| Formula | Space group | System | Theory | Remark | Result |
|---|---|---|---|---|---|
| Sn5PbS6 | #12 | - | DFT (PBEsol) | - | ΔEf -0.5 eV per atom |
| Ag3Ti5 | #123 | - | r2SCAN meta-GGA | - | min. optical phonon freq. at Γ (imag. as negative) 63.52 cm-1 |
| TaSiSe2 | P63/mmc | - | BEEF-vdW | - | density of electronic states g(E) within roughly 0.2 eV on either side of the Fermi level 0.407 states/eV per atom |
| PtPu | #63 | - | PBEsol+SOC | - | density of electronic states g(E) within roughly 0.2 eV on either side of the Fermi level 3.119 states/eV per atom; largest local magnetic moment (spin contribution) 4.647 Bohr magnetons; maximum on-site orbital magnetic moment (absolute value) 2.678 Bohr magnetons |
| Sn3Na2GeTe6 | #12 | - | DFT (PBEsol) | - | density of electronic states g(E) within roughly 0.4 eV on either side of the Fermi level 0.382 states/eV per atom |
| C8H6Te2 | #14 | external pressure of 0.5 GPa | r2SCAN+D3(BJ) | - | atomic volume 13 Å³ per atom |
| TaVP2O10 | P4mm | - | HSE06 hybrid DFT | - | E_onset (α = 10 μm⁻¹) 3.673 eV; R(589 nm) 10.43 %; refractive index at 589 nm 1.954; imaginary refractive index (589 nm) 0.000; refractive index at 193 nm 2.002; imaginary refractive index (193 nm) 0.340 |
| CuRuCaSi2 | #119 | -1.5% equibiaxial strain in (001), other strain components zero | optB88-vdW | - | density of electronic states g(E) within roughly 0.2 eV on either side of the Fermi level 0.542 states/eV per atom |
| ZnCu2RuSc4 | #166 | - | DFT (PBEsol) | - | density of electronic states g(E) within roughly 0.2 eV on either side of the Fermi level 0.695 states/eV per atom; Hill-averaged shear modulus GH 43.97 GPa; Young's modulus E in the Hill approximation 115.8 GPa; second-order elastic constant C11 170.2 GPa; second-order elastic constant C12 80.71 GPa; second-order elastic constant C13 65.83 GPa |
| Mn4P3 | #12 | external pressure of 3 GPa | DFT (PBEsol) | doubtful: the cells may be in different spin or electronic states, so their differences needn't come from the stated change | magnetic moment 0.4 Bohr magnetons per atom |
| C12H10Cl2HgN2O4 | #2 | external pressure of 2 GPa | HSE12 | - | computed bandgap energy 3.5 eV |
| TiSi | #221 | - | MS2 | - | density of electronic states g(E) within roughly 0.2 eV on either side of the Fermi level 1.412 states/eV per atom; mean carrier speed at the Fermi energy 2.591 10⁵ m/s |
| Cd2Zn4Se3Te3 | P3m1 | - | DFT (PBEsol) | - | Hill-averaged shear modulus GH 20.22 GPa; Young's modulus E in the Hill approximation 53.69 GPa; second-order elastic constant C11 81.44 GPa; second-order elastic constant C12 37.25 GPa; second-order elastic constant C13 34.06 GPa; second-order elastic constant C33 93.90 GPa |
| Al4Cu2Ir | #65 | - | MS2 | - | density of electronic states g(E) within roughly 0.2 eV on either side of the Fermi level 0.245 states/eV per atom |
| Sn2SeTe | #31 | +0.8% uniaxial strain parallel to [100] | rev-vdW-DF2 | - | electron effective mass 0.19 m_e |
| C4HN5 | P21/c | +1.6% biaxial strain in the (010) plane | rVV10 | doubtful | hole effective mass (harmonic mean over directions) 5.983 m_e |
| Co5Ge | P-3m1 | at 10 GPa | HSE06 hybrid DFT | - | magnetic moment 1.6 Bohr magnetons per atom |
| tetragonal GaAgS2 | - | +1.6% equibiaxial strain in (110), other strain components zero | r2SCAN meta-GGA | doubtful: two programs disagree under PBEsol | E_strain 4.825 meV atom⁻¹ |
| HfSi4C4Sn | #8 | biaxial ε∥ = +3%, (001) plane | GAM | - | atomic volume 13 Å³ per atom |
| NbHf3O8 | #115 | -2.25% equibiaxial strain in (001), other strain components zero | PET-OMat-S (machine-learned potential) | - | E_strain 21.02 meV atom⁻¹; mean in-plane stress (negative in compression) -14.12 GPa |
| GaHgLa | #194 | - | WC | - | density of electronic states g(E) within roughly 0.2 eV on either side of the Fermi level 0.794 states/eV per atom |
| Fe4ReV | #216 | - | BEEF-vdW | doubtful | ΔEf 0.0 eV per atom |
| Ni2Co2GeSi | #99 | - | DFT-LDA | - | density of electronic states g(E) within roughly 0.2 eV on either side of the Fermi level 1.204 states/eV per atom; largest local magnetic moment (spin contribution) 0.001 Bohr magnetons |
| HfMnC | P-62m | -1.6% biaxial strain in the (0001) plane | r2SCAN meta-GGA | - | perpendicular strain ε⊥ along the (0001) normal 0.872 % |
| CTe2 | Pa-3 | at 2 GPa | DFT-LDA | - | atomic volume 28 Å³ per atom |
| Bi2SnHf6 | #189 | +3% [0001] uniaxial strain, lateral dimensions fixed | HSE06 hybrid DFT | - | computed bandgap energy 0.0 eV |
| C4H8N2S2 | #15 | external pressure of 6 GPa | rVV10 | - | computed bandgap energy 3.2 eV |
| Ni4PdFe | #12 | - | MVS | - | computed bandgap energy 0.0 eV |
| Al4CoRhPt2 | #65 | - | DFT (PBEsol) | - | θD^el 424.9 K |
| AlYI | #164 | - | DFT-LDA | doubtful: it includes the strain energy of another functional's geometry | ΔEf -1.2 eV per atom |
| AlInO3 | #161 | - | r2SCAN meta-GGA | doubtful: two programs disagree under PBEsol | ne − no -0.060 |
| Ni2CrAlC | #123 | - | r2SCAN meta-GGA | - | magnetic moment 0.3 Bohr magnetons per atom |